Computed values

crystal  case  theory  remark  IR intensity per cell from the dynamic dipole normal to the surface [km/mol]
α-cristobalite SiO2(101) with 4.9 single silanols per nm²  band of the antisymmetric Mo-Cl stretch of Cl bonded to Mo (one mode per cell) at the reacting site after the step O-MoCl4* + H2S → O-MoCl3(SH)* + HCl (earlier: MoCl5 binds at O-H and loses Cl as HCl), 1.6 nm² cell  rev-vdW-DF2  not checked against measurements; the product may have lower forms; less sure, as it couples to atoms that were held  10